First-principles data

[RPBE on rescaled r²SCAN geometries] Cu in Fm3̄m, Mg_Cu + C_i defect complex, 108-site supercell, pair separation 2.12 Å, 4 common host neighbors, C coordinated by 5 Cu (remark: not checked against measurements; may not be converged with the k-mesh): binding energy (positive if they attract) = -0.023 eV